Q: What does r2SCAN+rVV10 give for InCsBr4 [Ama2, #40]?
A: The density is 4.21 g/cm3 and the cohesive energy of the solid is 2.94 eV atom⁻¹.

Task: estimate the r2SCAN+rVV10 result for CdRa2As2 [Ibam, #72].
Answer: computed bandgap energy 1.07 eV

Q: What does r2SCAN+U give for perovskite LuCeO3?
A: The computed E_g (direct) is 1.79 eV.

Q: What does DFT-HSE06 give for HfLa2SeS4 [Pmc2_1, #26]?
A: The computed bandgap energy is 0.71 eV.

Q: What does DFT-r2SCAN give for Co2HfAl [Fm-3m]?
A: The atomic volume is 13.7 Å³/atom.

Task: estimate the r2SCAN+rVV10 result for AgCuIn2Se4 [I-4].
Answer: atomic volume 25.9 Å³/atom

Task: estimate the PBE0 result for Lu2BaF8 [C2/c, #15].
Answer: computed E_g (direct) 9.59 eV, density 6.35 g/cm3 and energy relative to competing phases 65 meV atom⁻¹

Q: What does DFT-HSE06 give for BaY2O4 [Pnma]?
A: The computed bandgap energy is 4.84 eV.

Q: What does DFT-PBE give for ZnCs4P2 [R-3m, #166]?
A: The atomic volume is 44.2 Å³/atom.

Q: What does r2SCAN+U give for TaCo2Li3O6 [Fddd, #70]?
A: The maximum on-site magnetic moment is 2.60 Bohr magnetons, the μ_0M_s is 0.00 T and the energy of the lowest non-ferromagnetic order relative to the ferromagnetic state is -30 meV per magnetic atom.

Task: estimate the DFT-r2SCAN result for EuH2B2O5 [Cm, #8].
Answer: density 4.25 g/cm3, energy relative to competing phases 43 meV atom⁻¹ and cohesive energy of the solid 5.66 eV atom⁻¹

Task: estimate the DFT-r2SCAN result for TlAu4Cs3 [Pmmn, #59].
Answer: net magnetic moment μ 0.00 Bohr magnetons per atom

Task: estimate the DFT-PBE result for SrMnF4 [Cmc21].
Answer: net magnetic moment μ 0.00 Bohr magnetons per atom

Q: What does DFT-r2SCAN give for BePt3Zr3Si2 [P-62m, #189] (without spin polarization)?
A: The atomic volume is 15.9 Å³/atom.

Q: What does DFT-r2SCAN give for Pt2NiV [I4/mmm, #139]?
A: The net magnetic moment μ is 0.00 Bohr magnetons per atom.

Task: estimate the DFT-PBE result for AuPtCr2 [P4/mmm, #123].
Answer: net magnetic moment μ 0.00 Bohr magnetons per atom

Task: estimate the r2SCAN+U result for Cr3CuO6 [R3, #146].
Answer: net magnetic moment μ 0.70 Bohr magnetons per atom

Task: estimate the DFT-r2SCAN result for Mg16ZrAl12 [I-43m].
Answer: formation energy -0.06 eV atom⁻¹

Q: What does DFT-PBE give for Ti3OS [Cmcm, #63]?
A: The atomic volume is 12.5 Å³/atom.

Task: estimate the r2SCAN+U result for AuNiCs2O4 [P-1, #2].
Answer: atomic volume 23.4 Å³/atom

Task: estimate the DFT-r2SCAN result for Cr3BC [Cmcm, #63].
Answer: density 6.38 g/cm3, energy relative to competing phases 54 meV atom⁻¹, cohesive energy of the solid 4.97 eV atom⁻¹ and density of states at the Fermi level 0.50 per eV per atom

Task: estimate the DFT-r2SCAN result for ZnLiKO2 [C2/m, #12].
Answer: net magnetic moment μ 0.00 Bohr magnetons per atom

Q: What does DFT-PBE give for GaRh3 [P6_3/mmc, #194]?
A: The net magnetic moment μ is 0.00 Bohr magnetons per atom.

Task: estimate the r2SCAN with spin-orbit coupling result for SnCdCa2S4 [Pmm2, #25].
Answer: VBM spin splitting (r2SCAN) 12 meV, CBM spin splitting (r2SCAN) 0.000 meV, CBM Rashba splitting parameter calculated with r²SCAN 0.05 eV Å and r2SCAN VBM valley splitting 12 meV

Q: What does DFT-r2SCAN give for Li4Sb2S5 [C2/m, #12]?
A: The atomic volume is 21.1 Å³/atom.

Task: estimate the DFT-r2SCAN result for OsMn3 [P1, #1].
Answer: net magnetic moment μ 0.16 Bohr magnetons per atom

Task: estimate the DFT-r2SCAN result for PdRhMnSb [F-43m, #216].
Answer: K_0 154 GPa

Q: What does rev-vdW-DF2 give for Si3I4Cl4 [C2, #5]?
A: The formation energy is -0.59 eV atom⁻¹.

Task: estimate the DFT-HSE06 result for CdSbS2Cl [Pnma, #62].
Answer: computed bandgap energy 2.41 eV

Task: estimate the a learned potential, which relaxed it where DFT didn't result for K3Be2P2F [I4/mmm].
Answer: relaxed volume (MLIP only) 19.50 Å³/atom, formation energy of the structure optimised solely with a machine-learnt potential -1.080 eV atom⁻¹ and distance to the convex hull for the structure optimised solely with a machine-learnt potential 74 meV atom⁻¹

Task: estimate the DFT-r2SCAN result for NiMgLa2O6 [R-3, #148].
Answer: net magnetic moment μ 0.00 Bohr magnetons per atom

Q: What does DFT-PBE give for Mn2TbGe2 [I4/mmm, #139] (remark: 4f moments left out)?
A: The net magnetic moment μ is 0.00 Bohr magnetons per atom.